Relaxed structures from a DFT study of interstitial C at the C core of the Frank partial of vacancy type in SiC (P63mc)

They can include metastable forms and reference structures, such as a clean host or a free molecule. Learned potentials proposed many of the starting structures, and made any amorphous part.

The defect in the dipole's cell (C361Si360, charge +2), relaxed in r2SCAN:
721
Lattice="15.9459 -19.0004 0.0069 16.0182 19.0004 0.1043 0 0 12.3107" pbc="T T T"
C 17.714 -11.626 0.037
Si 15.997 -5.934 0.045
Si 12.588 -3.363 0.048
Si 5.367 2.957 0.032
C 5.369 4.9 0.047
Si 21.262 -10.865 0.061
C 21.258 -8.985 0.058
Si 19.478 -8.425 0.05
C 19.49 -6.54 0.061
Si 21.245 -5.859 0.068
C 16.05 -4.064 0.07
C 21.263 -3.995 0.083
Si 17.812 -3.438 0.086
C 17.889 -1.566 0.121
C 12.742 -1.535 0.123
Si 11.049 -0.905 0.133
Si 16.155 -0.94 0.117
Si 21.365 -0.912 0.134
C 16.128 0.925 0.147
Si 9.297 1.073 0.132
Si 14.398 1.544 0.144
C 8.967 2.87 0.115
C 14.286 3.403 0.123
C 19.485 3.421 0.133
Si 10.741 3.757 0.122
Si 21.242 3.988 0.132
Si 16.029 4.055 0.122
C 10.682 5.603 0.101
Si 7.108 5.764 0.076
C 21.269 5.848 0.096
C 16.005 5.927 0.104
Si 12.459 6.377 0.1
Si 17.768 6.57 0.1
C 7.125 7.662 0.07
C 12.468 8.251 0.086
Si 10.662 8.685 0.079
Si 15.993 9.079 0.082
C 10.667 10.563 0.064
C 11.075 0.894 0.19
Si 19.537 1.551 0.193
C 21.272 0.916 0.282
C 7.496 -0.226 0.786
C 8.048 -3.409 1.327
C 25.258 0.462 1.347
Si 8 -5.296 1.423
C 16.772 -16.742 1.52
C 13.226 -14.039 1.516
Si 15.021 -13.484 1.538
C 9.729 -11.108 1.511
Si 13.285 -10.83 1.537
C 13.275 -8.94 1.543
C 7.95 -8.403 1.484
Si 11.526 -8.171 1.519
C 11.543 -6.291 1.519
C 6.181 -5.688 1.475
Si 9.865 -3.092 1.524
C 2.659 -2.879 1.469
Si 4.495 -2.285 1.459
Si 24.233 -1.102 1.534
C 4.474 -0.296 1.515
Si 0.784 0.336 1.484
Si 27.181 0.531 1.491
Si 2.64 2.903 1.541
C 18.607 -14.182 1.565
Si 20.386 -13.481 1.592
C 15.041 -11.569 1.554
C 20.397 -11.566 1.594
Si 18.602 -10.98 1.579
C 18.602 -9.086 1.584
C 23.929 -8.742 1.604
Si 16.835 -8.454 1.572
Si 22.123 -8.294 1.6
C 16.855 -6.567 1.585
C 22.126 -6.43 1.605
Si 13.361 -5.852 1.558
Si 18.621 -5.933 1.601
Si 23.874 -5.705 1.598
C 18.659 -4.062 1.622
C 13.427 -4.002 1.587
C 23.853 -3.887 1.593
Si 15.21 -3.428 1.612
Si 20.408 -3.401 1.628
Si 25.505 -2.973 1.591
C 29.119 -2.931 1.575
C 30.895 -0.301 1.571
C 27.358 2.519 1.575
Si 29.176 3.028 1.598
Si 23.87 3.796 1.573
C 8.019 5.231 1.629
C 23.927 5.642 1.584
C 13.366 5.836 1.642
C 18.635 5.93 1.643
Si 25.748 5.995 1.602
Si 9.773 6.107 1.636
Si 15.124 6.536 1.64
Si 20.411 6.505 1.632
C 9.797 7.983 1.622
Si 7.982 8.386 1.609
C 15.123 8.422 1.624
C 20.416 8.389 1.613
Si 23.993 8.707 1.598
Si 13.331 8.943 1.621
Si 18.656 9.076 1.617
C 13.324 10.841 1.605
C 18.647 10.979 1.603
Si 11.516 11.301 1.6
Si 22.207 11.397 1.596
Si 16.865 11.637 1.602
C 11.504 13.215 1.589
C 16.857 13.565 1.589
Si 13.225 14.09 1.584
Si 18.655 14.183 1.585
Si 14.978 16.759 1.573
C 15.307 -1.562 1.654
C 20.5 -1.542 1.667
C 9.994 -1.248 1.661
Si 13.592 -0.93 1.656
Si 18.743 -0.937 1.667
Si 6.152 0.571 1.72
C 13.578 0.914 1.688
C 18.694 0.927 1.722
Si 11.851 1.501 1.71
Si 16.959 1.56 1.692
C 6.275 2.456 1.652
Si 8.018 3.346 1.651
C 11.67 3.311 1.667
C 16.888 3.436 1.665
C 22.085 3.359 1.676
Si 13.411 3.988 1.661
Si 18.637 4.054 1.668
C 8.797 -0.233 1.798
Si 22.164 1.514 1.86
C 7.4 -0.77 2.22
Si 7.225 -2.635 2.82
Si 24.475 1.273 2.831
C 14.031 -16.689 3.031
Si 8.86 -7.885 3.022
C 8.86 -5.992 2.986
Si 5.326 -4.963 3.012
C 5.378 -2.991 2.989
C 1.707 -0.309 3.034
Si 15.855 -16.088 3.056
C 15.904 -14.166 3.077
Si 17.696 -13.537 3.102
Si 12.375 -13.302 3.055
C 17.715 -11.624 3.114
C 12.383 -11.391 3.071
Si 15.939 -10.965 3.097
Si 21.259 -10.863 3.139
Si 10.638 -10.585 3.054
C 15.941 -9.073 3.105
C 21.257 -8.983 3.135
C 10.61 -8.696 3.054
Si 14.186 -8.375 3.088
Si 19.477 -8.423 3.128
Si 24.804 -8.035 3.142
C 14.211 -6.498 3.1
C 19.49 -6.54 3.139
C 24.808 -6.166 3.136
Si 15.996 -5.934 3.124
Si 21.245 -5.859 3.146
Si 10.689 -5.617 3.054
Si 26.529 -5.265 3.134
C 10.75 -3.751 3.073
Si 12.587 -3.367 3.123
Si 23 -3.313 3.13
C 26.501 -3.337 3.128
Si 28.162 -2.332 3.107
C 23.162 -1.417 3.104
C 28.058 -0.27 3.053
Si 3.524 0.344 3.069
Si 29.949 0.358 3.1
C 3.558 2.276 3.096
C 24.69 3.091 3.093
Si 26.535 3.321 3.12
C 5.349 4.945 3.149
C 26.595 5.242 3.14
Si 23.069 6.322 3.133
C 23.074 8.196 3.137
Si 21.32 8.948 3.148
C 10.667 10.564 3.141
C 21.308 10.841 3.138
C 15.98 10.984 3.144
Si 14.18 11.554 3.14
Si 19.544 11.584 3.139
C 14.157 13.496 3.125
C 19.542 13.513 3.126
Si 15.938 14.192 3.125
C 15.916 16.124 3.114
Si 17.737 16.761 3.117
C 16.048 -4.063 3.15
C 21.263 -3.995 3.16
Si 17.811 -3.438 3.165
C 17.886 -1.565 3.201
C 12.728 -1.536 3.183
Si 11.035 -0.913 3.196
Si 16.151 -0.94 3.199
Si 21.366 -0.912 3.212
C 11.03 0.883 3.234
C 16.123 0.926 3.229
Si 14.391 1.543 3.227
C 8.955 2.853 3.193
Si 5.331 3.034 3.167
C 14.285 3.402 3.203
C 19.486 3.421 3.211
Si 10.729 3.749 3.199
Si 21.243 3.988 3.21
Si 16.029 4.054 3.201
C 10.678 5.599 3.179
Si 7.103 5.774 3.163
C 21.27 5.849 3.174
C 16.004 5.927 3.182
Si 12.456 6.375 3.178
Si 17.767 6.571 3.179
C 7.124 7.668 3.151
C 12.467 8.25 3.163
C 17.767 8.464 3.16
Si 10.661 8.686 3.158
Si 15.992 9.079 3.159
Si 9.236 1.022 3.265
Si 19.539 1.551 3.272
C 21.274 0.917 3.36
C 8.049 -3.387 4.407
C 25.259 0.461 4.424
Si 7.998 -5.285 4.503
C 2.644 -2.887 4.549
Si 4.472 -2.287 4.543
C 16.758 -16.742 4.599
C 18.598 -14.174 4.647
C 13.226 -14.039 4.594
Si 15.021 -13.484 4.616
C 15.041 -11.568 4.631
C 9.729 -11.108 4.59
Si 13.285 -10.83 4.615
C 13.274 -8.939 4.621
Si 16.833 -8.451 4.65
C 7.95 -8.402 4.564
Si 11.525 -8.169 4.599
C 11.54 -6.287 4.602
Si 13.359 -5.85 4.638
C 6.181 -5.682 4.553
Si 9.872 -3.087 4.609
Si 24.234 -1.103 4.612
C 4.434 -0.327 4.617
C 30.876 -0.303 4.647
Si 0.749 0.335 4.563
Si 27.181 0.53 4.567
Si 2.622 2.91 4.627
Si 14.971 16.756 4.649
Si 20.371 -13.453 4.679
C 20.39 -11.548 4.678
Si 18.597 -10.973 4.659
C 18.6 -9.082 4.662
C 23.929 -8.741 4.682
Si 22.123 -8.294 4.678
C 16.855 -6.566 4.663
C 22.126 -6.43 4.683
Si 18.621 -5.933 4.678
Si 23.874 -5.706 4.676
C 18.66 -4.062 4.699
C 13.42 -3.998 4.668
C 23.853 -3.887 4.671
Si 15.204 -3.427 4.691
Si 20.409 -3.401 4.706
Si 25.505 -2.974 4.668
C 29.115 -2.933 4.652
C 15.289 -1.56 4.731
C 20.5 -1.542 4.744
C 10.032 -1.248 4.747
Si 13.565 -0.932 4.737
Si 18.744 -0.937 4.744
C 6.286 2.405 4.695
C 27.358 2.519 4.652
Si 29.176 3.027 4.676
Si 8.008 3.328 4.728
C 11.658 3.298 4.74
C 16.889 3.436 4.742
Si 23.871 3.796 4.65
Si 13.402 3.982 4.737
Si 18.637 4.055 4.746
C 8.017 5.223 4.706
C 23.927 5.642 4.662
C 13.361 5.831 4.719
C 18.635 5.93 4.72
Si 25.748 5.995 4.68
Si 9.77 6.103 4.714
Si 15.121 6.534 4.718
Si 20.411 6.505 4.71
C 9.796 7.981 4.699
Si 7.982 8.387 4.689
C 15.121 8.42 4.701
C 20.415 8.389 4.691
Si 23.992 8.708 4.677
Si 13.33 8.941 4.699
Si 18.655 9.077 4.695
C 13.323 10.84 4.682
C 18.647 10.98 4.681
Si 11.515 11.3 4.678
Si 22.207 11.4 4.674
Si 16.863 11.635 4.68
C 11.503 13.214 4.667
C 16.853 13.561 4.667
Si 13.223 14.088 4.661
Si 18.649 14.18 4.664
C 8.828 -0.269 4.754
C 13.544 0.912 4.763
C 18.695 0.927 4.799
Si 11.802 1.484 4.78
Si 16.96 1.561 4.769
C 22.085 3.359 4.754
Si 22.165 1.514 4.939
Si 6.107 0.492 5.08
C 7.541 -0.701 5.153
Si 7.238 -2.581 5.893
Si 24.476 1.273 5.908
C 14.027 -16.691 6.111
Si 15.849 -16.089 6.138
Si 12.375 -13.302 6.133
C 12.383 -11.39 6.149
Si 10.637 -10.584 6.131
C 10.608 -8.693 6.132
Si 8.857 -7.877 6.102
C 8.854 -5.977 6.067
Si 10.685 -5.607 6.138
Si 5.331 -4.949 6.091
C 5.382 -2.967 6.063
C 1.654 -0.316 6.104
C 28.054 -0.271 6.133
Si 3.447 0.324 6.139
C 15.901 -14.166 6.157
Si 17.693 -13.536 6.183
C 17.713 -11.623 6.193
Si 15.938 -10.964 6.176
Si 21.259 -10.861 6.221
C 15.941 -9.072 6.183
C 21.257 -8.982 6.215
Si 14.186 -8.374 6.166
Si 19.477 -8.423 6.206
Si 24.804 -8.035 6.22
C 14.212 -6.498 6.177
C 19.49 -6.539 6.216
C 24.807 -6.167 6.214
Si 15.997 -5.933 6.201
Si 21.245 -5.859 6.224
Si 26.528 -5.266 6.212
C 16.049 -4.063 6.226
C 21.263 -3.995 6.238
C 10.738 -3.74 6.165
Si 12.578 -3.361 6.208
Si 17.811 -3.438 6.241
Si 23.001 -3.313 6.208
C 26.5 -3.338 6.206
Si 28.161 -2.334 6.186
C 23.162 -1.417 6.182
Si 29.943 0.357 6.181
C 3.545 2.268 6.166
Si 5.332 3.029 6.223
C 24.69 3.091 6.17
Si 26.536 3.321 6.198
C 5.347 4.942 6.214
C 26.595 5.242 6.218
Si 7.103 5.77 6.239
Si 23.069 6.322 6.211
C 7.124 7.666 6.227
C 12.466 8.248 6.24
C 23.073 8.196 6.214
C 17.767 8.463 6.237
Si 10.661 8.684 6.236
Si 21.32 8.949 6.226
Si 15.991 9.077 6.237
C 10.667 10.562 6.219
C 21.308 10.843 6.216
C 15.978 10.982 6.221
Si 14.178 11.552 6.218
Si 19.545 11.587 6.217
C 14.153 13.493 6.203
C 19.545 13.518 6.203
Si 15.932 14.187 6.203
C 15.903 16.118 6.191
Si 17.717 16.754 6.194
C 17.885 -1.565 6.275
C 12.707 -1.531 6.276
Si 10.999 -0.914 6.305
Si 16.149 -0.939 6.271
Si 21.366 -0.912 6.29
C 10.983 0.879 6.326
C 16.118 0.926 6.3
Si 14.383 1.543 6.295
Si 19.539 1.551 6.349
C 8.941 2.835 6.269
C 14.283 3.401 6.276
C 19.486 3.421 6.289
Si 10.721 3.739 6.273
Si 21.243 3.988 6.287
Si 16.027 4.054 6.277
C 10.675 5.593 6.255
C 21.27 5.848 6.251
C 16.003 5.926 6.259
Si 12.454 6.371 6.256
Si 17.766 6.57 6.256
C 21.274 0.917 6.438
Si 9.174 0.998 6.456
C 8.026 -3.34 7.494
Si 6.077 0.441 7.511
C 25.258 0.462 7.503
C 7.948 -8.403 7.64
C 6.181 -5.678 7.63
Si 7.99 -5.258 7.584
C 2.63 -2.896 7.622
Si 4.449 -2.287 7.617
Si 27.18 0.53 7.647
C 16.758 -16.744 7.68
C 18.6 -14.179 7.726
C 13.225 -14.039 7.672
Si 15.019 -13.484 7.695
C 15.04 -11.568 7.71
C 9.728 -11.108 7.667
Si 18.599 -10.977 7.738
Si 13.284 -10.829 7.692
C 18.601 -9.085 7.74
C 13.274 -8.939 7.698
Si 16.834 -8.453 7.727
Si 11.526 -8.168 7.676
C 16.856 -6.566 7.74
C 11.543 -6.288 7.676
Si 13.361 -5.85 7.714
C 13.425 -3.999 7.742
C 23.853 -3.887 7.749
Si 9.847 -3.049 7.699
Si 25.505 -2.974 7.747
C 29.113 -2.935 7.731
Si 24.233 -1.103 7.69
C 4.351 -0.336 7.664
C 30.872 -0.305 7.732
Si 0.745 0.332 7.651
C 27.357 2.518 7.731
Si 2.625 2.903 7.706
Si 23.871 3.796 7.728
C 23.927 5.642 7.74
C 11.502 13.213 7.745
C 16.849 13.557 7.743
Si 13.222 14.087 7.739
Si 18.644 14.176 7.741
Si 14.968 16.755 7.73
Si 20.378 -13.473 7.761
C 20.393 -11.56 7.758
C 23.929 -8.743 7.76
Si 22.124 -8.294 7.756
C 22.127 -6.43 7.761
Si 18.621 -5.933 7.756
Si 23.874 -5.706 7.754
C 18.659 -4.061 7.776
Si 15.207 -3.426 7.766
Si 20.409 -3.401 7.783
C 15.298 -1.561 7.804
C 20.499 -1.542 7.821
Si 13.578 -0.931 7.808
Si 18.742 -0.937 7.82
C 13.55 0.913 7.83
Si 16.957 1.56 7.842
C 6.269 2.4 7.757
Si 29.174 3.027 7.755
Si 7.999 3.318 7.806
C 11.661 3.301 7.812
C 16.887 3.436 7.818
C 22.085 3.359 7.831
Si 13.402 3.982 7.811
Si 18.636 4.054 7.823
C 8.016 5.218 7.781
C 13.362 5.832 7.796
C 18.634 5.93 7.798
Si 25.748 5.995 7.758
Si 9.77 6.098 7.791
Si 15.121 6.533 7.795
Si 20.41 6.505 7.788
C 9.796 7.978 7.777
Si 7.983 8.384 7.766
C 15.122 8.419 7.779
C 20.415 8.389 7.768
Si 23.992 8.708 7.753
Si 13.33 8.94 7.776
Si 18.655 9.076 7.772
C 13.323 10.839 7.76
C 18.646 10.979 7.758
Si 11.515 11.3 7.756
Si 22.209 11.403 7.751
Si 16.862 11.633 7.757
C 9.961 -1.209 7.864
C 18.693 0.927 7.874
Si 11.809 1.487 7.859
C 8.74 -0.105 8.026
Si 22.165 1.514 8.017
C 7.275 -0.56 8.579
Si 7.187 -2.523 8.973
Si 24.475 1.273 8.987
C 8.86 -5.984 9.133
C 5.359 -2.995 9.136
C 14.027 -16.691 9.19
Si 15.851 -16.089 9.217
C 15.902 -14.166 9.235
Si 12.374 -13.302 9.211
C 12.382 -11.39 9.227
Si 10.637 -10.584 9.208
C 10.609 -8.695 9.208
Si 14.187 -8.374 9.243
Si 8.859 -7.879 9.174
Si 10.688 -5.605 9.207
Si 5.325 -4.954 9.165
C 10.747 -3.739 9.228
C 1.681 -0.316 9.191
C 28.054 -0.271 9.213
Si 3.497 0.323 9.209
C 3.553 2.258 9.245
C 24.69 3.091 9.248
Si 17.694 -13.538 9.26
C 17.713 -11.625 9.271
Si 15.938 -10.965 9.254
Si 21.261 -10.865 9.298
C 15.942 -9.073 9.26
C 21.258 -8.984 9.293
Si 19.478 -8.424 9.284
Si 24.804 -8.036 9.298
C 14.213 -6.498 9.254
C 19.491 -6.54 9.294
C 24.808 -6.167 9.292
Si 15.997 -5.933 9.278
Si 21.245 -5.859 9.301
Si 26.528 -5.266 9.29
C 16.049 -4.063 9.303
C 21.263 -3.995 9.316
Si 12.585 -3.36 9.279
Si 17.812 -3.438 9.318
Si 23 -3.313 9.286
C 26.5 -3.338 9.284
Si 28.161 -2.334 9.265
C 12.734 -1.532 9.343
C 23.162 -1.417 9.259
Si 16.15 -0.94 9.348
Si 29.944 0.357 9.263
C 8.966 2.84 9.344
Si 5.352 2.971 9.293
Si 26.535 3.321 9.276
Si 10.724 3.737 9.35
C 5.358 4.91 9.297
C 26.595 5.242 9.296
C 10.68 5.593 9.332
Si 7.104 5.762 9.315
C 21.269 5.848 9.329
C 16.003 5.926 9.336
Si 23.069 6.322 9.288
Si 12.455 6.372 9.333
Si 17.767 6.57 9.333
C 7.124 7.661 9.304
C 12.467 8.248 9.318
C 23.073 8.196 9.291
C 17.767 8.463 9.314
Si 10.661 8.683 9.313
Si 21.321 8.949 9.303
Si 15.992 9.078 9.314
C 10.667 10.562 9.297
C 21.308 10.843 9.292
C 15.978 10.982 9.299
Si 14.179 11.552 9.295
Si 19.544 11.585 9.294
C 14.154 13.494 9.281
C 19.54 13.511 9.28
Si 15.934 14.188 9.281
C 15.906 16.118 9.27
Si 17.723 16.755 9.274
C 17.886 -1.565 9.353
Si 11.039 -0.899 9.361
Si 21.365 -0.912 9.367
C 11.046 0.895 9.417
C 16.12 0.925 9.375
Si 14.386 1.543 9.369
Si 19.537 1.551 9.425
C 14.282 3.401 9.353
C 19.485 3.421 9.366
Si 21.243 3.988 9.365
Si 16.027 4.054 9.354
C 21.272 0.916 9.514
Si 9.232 0.989 9.474
C 8.051 -3.383 10.536
Si 6.354 0.246 10.527
Si 8.001 -5.276 10.645
C 25.258 0.462 10.581
C 9.729 -11.108 10.744
C 7.95 -8.402 10.715
C 6.184 -5.681 10.705
C 2.643 -2.893 10.702
Si 4.471 -2.305 10.684
C 4.508 -0.347 10.692
Si 0.765 0.333 10.726
Si 27.18 0.53 10.726
C 16.765 -16.743 10.757
C 18.603 -14.181 10.801
C 13.225 -14.039 10.75
Si 15.02 -13.484 10.772
Si 20.383 -13.48 10.829
C 15.04 -11.569 10.787
C 20.395 -11.565 10.833
Si 18.601 -10.98 10.814
Si 13.285 -10.83 10.77
C 18.602 -9.086 10.817
C 13.274 -8.94 10.776
C 23.93 -8.743 10.837
Si 16.835 -8.454 10.805
Si 22.124 -8.295 10.833
Si 11.526 -8.169 10.751
C 16.856 -6.567 10.817
C 22.127 -6.431 10.839
C 11.543 -6.288 10.751
Si 18.621 -5.933 10.833
Si 13.361 -5.849 10.791
Si 23.874 -5.706 10.831
C 13.425 -3.999 10.819
C 23.852 -3.887 10.827
Si 15.208 -3.427 10.844
Si 9.871 -3.06 10.758
Si 25.505 -2.974 10.825
C 29.116 -2.933 10.809
Si 24.233 -1.103 10.768
C 30.883 -0.303 10.811
C 6.339 2.299 10.813
C 27.357 2.519 10.809
Si 2.633 2.903 10.775
Si 29.175 3.027 10.833
Si 23.87 3.796 10.806
C 23.926 5.642 10.817
Si 25.747 5.995 10.835
Si 7.983 8.383 10.842
C 20.415 8.388 10.845
Si 23.992 8.708 10.83
Si 18.655 9.076 10.85
C 13.323 10.84 10.838
C 18.647 10.978 10.836
Si 11.516 11.3 10.833
Si 22.209 11.402 10.828
Si 16.863 11.634 10.835
C 11.503 13.214 10.823
C 16.852 13.56 10.821
Si 13.224 14.089 10.817
Si 18.649 14.176 10.817
Si 14.974 16.757 10.809
C 18.659 -4.062 10.854
Si 20.409 -3.401 10.861
C 15.302 -1.562 10.884
C 20.5 -1.542 10.898
C 10.067 -1.228 10.918
Si 13.582 -0.932 10.888
Si 18.743 -0.937 10.898
C 13.575 0.913 10.918
Si 11.847 1.495 10.933
Si 16.958 1.56 10.92
Si 8.019 3.318 10.86
C 11.667 3.307 10.897
C 16.887 3.436 10.896
C 22.085 3.358 10.909
Si 13.407 3.986 10.891
Si 18.636 4.054 10.9
C 8.02 5.218 10.857
C 13.365 5.835 10.874
C 18.634 5.93 10.875
Si 9.774 6.1 10.866
Si 15.124 6.535 10.873
Si 20.41 6.505 10.865
C 9.797 7.979 10.854
C 15.123 8.421 10.857
Si 13.331 8.942 10.854
C 18.693 0.927 10.951
C 8.895 -0.167 11.067
Si 22.163 1.514 11.094
C 7.55 -0.734 11.677
Si 7.251 -2.641 12.03
Si 24.474 1.273 12.065
C 8.86 -5.989 12.211
Si 5.33 -4.959 12.245
C 5.389 -2.989 12.214
C 14.031 -16.69 12.267
Si 15.855 -16.088 12.292
C 15.904 -14.166 12.312
Si 17.697 -13.539 12.335
Si 12.374 -13.302 12.288
C 12.383 -11.391 12.304
Si 15.939 -10.966 12.331
Si 10.637 -10.585 12.286
C 15.942 -9.073 12.338
C 10.61 -8.696 12.286
Si 14.187 -8.375 12.32
Si 8.86 -7.883 12.251
C 14.213 -6.498 12.331
Si 10.689 -5.613 12.284
C 10.75 -3.749 12.305
Si 28.163 -2.332 12.342
C 23.161 -1.417 12.337
C 1.73 -0.311 12.253
C 28.058 -0.27 12.29
Si 3.569 0.338 12.259
Si 29.95 0.358 12.339
C 3.574 2.263 12.311
C 24.69 3.091 12.326
C 15.917 16.124 12.348
Si 17.741 16.761 12.348
Si 24.804 -8.035 12.375
C 24.808 -6.166 12.37
Si 26.529 -5.265 12.368
Si 23 -3.313 12.364
C 26.501 -3.337 12.362
Si 26.535 3.321 12.353
C 26.595 5.242 12.374
Si 23.069 6.322 12.366
C 23.074 8.196 12.369
C 17.768 8.464 12.392
Si 21.321 8.948 12.38
C 21.309 10.841 12.369
C 15.98 10.984 12.377
Si 14.18 11.554 12.373
Si 19.545 11.585 12.372
C 14.157 13.497 12.359
C 19.544 13.513 12.358
Si 15.939 14.192 12.358
